With RPBE at r2SCAN's lattice, we obtain for a complex of the fluorine interstitial and a substitutional silicon impurity at the hafnium site in monoclinic HfO2 (charge -1, C1 symmetry, local vibrational mode: the 3rd highest of 4) (remark: its lab check passed, but had no case like this) a harmonic frequency of 953 cm-1.